Simulation summary

With RPBE, we obtain for the (301)[010] symmetric tilt grain boundary in θ-CuAl2 (remark: not checked against measurements; sensitive to the k-points) a γ_GB of 0.455 J/m².